Simulation summary

GGA-PBEsol run on LaIrGe3 in I4mm, Si substituting for Ge (4-fold site), 6.67% Si finished: DOS near EF (about ±0.4 eV) = 0.306 states/eV per atom